Computed values

We ran rev-vdW-DF2 on atomic H adsorbed on Ru(10-15) precovered with 1.8 dmbd per nm² (1.69 nm² cell, dmbd: 2,3-dimethylbutadiene) and found that its shortest bond from adsorbate H to surface Ru is 1.87 Å.